Simulation summary

Crystal & System & Method & Remark & Shift of the top interface's electron barrier from the unmodified interface's [eV] \\
\hline
a shorted capacitor of polar (Pca21) Hf0.5Zr0.5O2 (001) between W(110) electrodes & 8 cation planes thick, ordered alloy, bcc W strained to fit the film, abrupt single-domain model, polarization counted from cubic fluorite, with Mo in place of the metal of the electrode's first plane at its top interface, polarized away from the top interface & TASK on r2SCAN+rVV10 geometries & not checked against measurements & 0.07 \\
a shorted capacitor of polar (Pca21) Hf0.5Zr0.5O2 (001) between Ti-ended TiN(111) electrodes & 8 cation planes thick, ordered alloy, rock-salt TiN strained to fit the film, abrupt single-domain model, polarization counted from cubic fluorite, with Pt in place of the metal of the electrode's first plane at its top interface, polarized toward the top interface & RPBE on r2SCAN+rVV10 geometries & not checked against measurements; an electrode reconstructed; the reference film became distorted at an interface & 2.25 \\